Simulation summary

* oxygen on Nb(110), after 1000 L of O2 at 250 K: kinetic Monte Carlo on r2SCAN (VASP) oxygen coverage 1 ML